{"compound": "fluorinated beta-Ga2O3(010), 11.6 F/nm²", "system": "ligand transfer F* + SiH2Cl2 → Cl* + SiH2FCl, which hands Cl to a top Ga atom (originally bonded to 3 F and 2 O), 1.37 nm^2 surface supercell", "method": "rev-vdW-DF2//r²SCAN+rVV10", "remark": "r2SCAN+rVV10 missed its lab check on barriers; a lower path may exist; the surface is metastable, as it has a lower form", "activation energy from the adsorbed state [eV]": 0.07, "ETS − E_separated reactants [eV]": -0.53, "barrier for the reverse step, starting from the adsorbed products [eV]": 0.23}
{"compound": "RuAl", "space_group": "Pm-3m", "system": "vacancy-mediated Rh diffusion, replacing ruthenium, with a ruthenium-site vacancy as its partner", "method": "r2SCAN meta-GGA", "remark": "not checked against measurements", "solute–vacancy binding energy (positive = attractive) [eV]": 0.06}
{"compound": "a-Al2O3 on a-SiO2", "system": "O atom (bonded to 3 Al at 1.74 to 1.84 Å; 2.1 Å from the defect's centre; 1.8 Å into the amorphous Al2O3 from the interface) at an O vacancy (charge 0; 0.5 Å into the amorphous Al2O3 from the interface) in a stack", "method": "PBEsol ΔSCF on HSE06 geometries", "remark": "atoms' shifts narrowly missed their lab check; one small model of the interface", "O 1s binding energy shift with respect to the same atom without the defect [eV]": -0.34, "ΔEB^initial(O 1s) vs. the same atom without the defect [eV]": -0.17, "final-state term of ΔEB(O 1s) relative to the same atom in the defect-free model [eV]": -0.17}
{"compound": "gaseous Mn(CF3)(CO)5", "system": "name: pentacarbonyl(trifluoromethyl)manganese", "method": "ωB97X-D3(BJ)", "minimum Mn–C distance between central atom and ligand [Å]": 1.854, "longest Mn(center)–C(ligand) distance [Å]": 2.077, "min ∠C-Mn-C [deg]": 85, "largest ∠C–Mn–C [deg]": 178}
{"compound": "reaction 22 HfSi(s) + Hf(CH3)2Cp2(g) → 11 HfSi2(s) + 12 HfC(s) + 8 H2(g)", "method": "RPBE//rev-vdW-DF2", "remark": "this method missed its lab check, putting depositions too far uphill", "ΔE_rxn (electronic) [eV]": -1.74, "reaction free energy at 200 °C with each gas at 1 bar [eV]": -7.43, "reaction free energy at 300 °C with each gas at 1 bar [eV]": -8.18, "reaction free energy at 400 °C with each gas at 1 bar [eV]": -8.98}
{"compound": "amorphous In-Ga-Zn-O (In:Ga:Zn = 1:3:2)", "system": "Zn atom (bonded to 4 O; 3.73 Å from the defect) at an O vacancy with one H 3.9 Å away (charge -1; as H on metal; the missing O was bonded to 2 Ga and 1 Zn; the metals nearest to the vacant site are Zn at 1.2 Å, Ga at 1.8 Å, Ga at 2.2 Å, Zn at 3.1 Å and Zn at 3.6 Å)", "method": "r2SCAN meta-GGA", "remark": "such values missed their lab check; a learned potential made the glass; metals trap two of the electrons, and in HSE06 such forms are almost never as stable as charge +1; includes a lasting rearrangement of the glass; the sign means little, as η is near 1", "⁶⁷Zn quadrupolar coupling constant C_Q [MHz]": -22.5, "asymmetry parameter of the nuclear quadrupole interaction": 0.98}
{"compound": "tetragonal SrTiO3", "space_group": "I4/mcm", "system": "Cr on Ti's site, charge -1, spin 3/2, about C1 symmetry, nucleus: Ti with 6 O at 1.86 to 2.05 Å, 3.84 Å from the atom with the most spin, mean of 3 alike", "method": "DD-PBE0 on HSE06 geometries", "remark": "not checked against measurements; some of the distortion may be the host's own; its structure isn't quite that of the measured centre", "CQ(⁴⁷Ti) [MHz]": 3.47}
{"compound": "CuAu-type In0.5Ga0.5As", "system": "H_{i}–Si_{In} complex, In and Ga in alternate (001) planes (the real alloy is mostly random), charge 0, Cs symmetry, local vibrational mode: the 2nd highest of 5, a bend or wag of H across its bond to Si", "method": "r2SCAN meta-GGA", "deuterium isotopic shift Δν in the harmonic approximation (D substituted for the defect H) [1/cm]": -257.5, "harmonic frequency ratio r = ω(H)/ω(D) for deuterium substitution of the defect's hydrogen": 1.406}
{"compound": "cubic InAs", "space_group": "F-43m", "system": "point defect Ni_{In}, charge q = 0, 2S = 3", "method": "r2SCAN meta-GGA", "remark": "the host's gap nearly or wholly closes in this functional", "on-site force constant of Ni along the softest direction [eV/Å²]": 7.4, "on-site force constant of Ni along the intermediate principal axis [eV/Å²]": 7.6, "on-site force constant of Ni along the stiffest direction [eV/Å²]": 7.6}
{"compound": "InN (0001) face covered with adsorbed hydrogen", "system": "reaction GeH4(g) + H* → GeH3* + H2(g) (exchange with a surface group; the molecule's H atom bonds to the surface group's H atom, and the rest of the molecule stays on the surface) at a surface In atom, θ_H = 0.75 ML, cell area 1.30 nm²", "method": "transition-state theory on ωB97M-V//r²SCAN+rVV10", "remark": "not checked against measurements", "log10 of the reaction rate per free site in s⁻¹ from the gas at 1 Torr and 400 °C": -1.1, "log10 of the reaction rate per free site in s⁻¹ from the gas at 1 Torr and 550 °C": -0.2, "log10 of the reaction rate per free site in s⁻¹ from the gas at 1 Torr and 700 °C": 0.4, "log10(k/s⁻¹) from the adsorbed state at 400 °C": 3.5, "log10(k/s⁻¹) from the adsorbed state at 550 °C": 5.0, "log10(k/s⁻¹) from the adsorbed state at 700 °C": 6.0}
{"compound": "reaction [Mg(C5H7O2)(H2O)4]⁺(aq) ⇌ [Mg(C5H7O2)(OH)(H2O)3](aq) + H⁺(aq)", "system": "ligand, in any protonation state: acetylacetonate", "method": "r²SCAN-D4/SMD//B3LYP-D4 with 12 explicit outer waters", "remark": "the same calculation in ωB97M-V/SMD missed its lab check; the method's mean absolute error on like measurements is 2.6 log units", "pKa (25 °C)": 7.6}
{"compound": "amorphous Ga-Zn-O with Ga:Zn = 1:1", "system": "O atom (of a hydroxyl; neighbours Zn at 2.04 Å (which has 4 O), Zn at 2.08 Å (4 O), Zn at 2.15 Å (4 O); H at 0.983 Å; 0.98 Å from the defect) at interstitial H (charge +1; as a hydroxyl; nearest metals Zn at 2.4 Å, Zn at 2.5 Å, Zn at 2.5 Å, Ga at 3.0 Å and Zn at 3.0 Å)", "method": "r2SCAN meta-GGA", "remark": "not checked against measurements; a learned potential made the glass; without the cell's charged background, about 0.2 eV higher per unit of positive charge; with the core hole its sign may differ", "O 1s BE shift (initial state only) vs. mean O BE of the defect-free film [eV]": 1.09, "O 1s binding energy shift in the initial-state approximation, relative to the same atom without the defect [eV]": 1.89}
{"compound": "alpha-cristobalite SiO2 (101) surface carrying 4.9 × 10¹⁴ single silanols/cm²", "system": "band of the bend of OH bonded to Si (mixed with the Si-O stretch of OH bonded to Si; the higher in wavenumber of 2 such; one mode per cell) at the reacting site after the step Hf-O-H* + SiCl4 → Hf-O-SiCl3* + HCl (earlier: HfCl4 binds at O-H and loses Cl as HCl, then H2O replaces the grafted group's Cl with OH, releasing HCl (three times)), supercell cross-section 1.6 nm²", "method": "DFT (PBEsol)", "remark": "such values missed their lab check in r2SCAN+rVV10; another conformer than in r2SCAN+rVV10; the product may have lower forms", "harmonic wavenumber [1/cm]": 1066}
{"compound": "reaction HfH(NH2)CpCl2* → HfH(NH2)CpCl* + Cl* on Hf/N-terminated HfN(100)", "method": "r²SCAN+rVV10//rev-vdW-DF2", "remark": "this method puts whole depositions too far uphill", "surface reaction energy ΔE, each adsorbate in its own cell [eV]": -0.45}
{"compound": "w-AlN", "system": "N_{i}–N_{i} complex, charge -1, spin 1/2, about C1 symmetry, nucleus: Al with 4 N at 1.80 to 1.86 Å, 2.58 Å from the atom with the most spin", "method": "HSE06 hybrid DFT", "²⁷Al nuclear quadrupole coupling constant (NQCC) [MHz]": 5.82, "nuclear quadrupole coupling asymmetry η": 0.76, "Voronoi spin population of the atom [electrons]": 0.013, "atomic s spin population ρs (PAW sphere) [electrons]": 0.003, "local p-channel spin population (PAW-sphere projection) [electrons]": 0.004, "Nd↑ − Nd↓ in the atom's PAW sphere [electrons]": 0.004}
{"compound": "uncovered (111) face of rhodium", "system": "band of the C-C stretch of CH bonded to two C and Ru (the higher in wavenumber of 2 such; 2 modes per cell) at the reacting site after the step RuCp2 → Ru(C5H5)* + C5H5*, supercell cross-section 1.0 nm²", "method": "DFT (PBEsol)", "remark": "such values missed their lab check in r2SCAN+rVV10; the product may have lower forms", "harmonic freq. (intensity-weighted avg.) [1/cm]": 1354}